PBEsol + defect scattering theory predicts that the point defect B(Si) in VSi₂ (vanadium silicide) in P6₂22 (remark: not checked against measurements; only the initial slope, as a whole at.% may add far less) has a Δρ_0,avg/c in the dilute limit of 7.71 μΩ cm per at.%.
r2SCAN + defect scattering theory gives the point defect Pt(Al) in Ni-Al compound NiAl in Pm3̄m (remark: not checked against measurements) a specific residual resistivity (dilute limit) of 5.99 μΩ cm per at.%.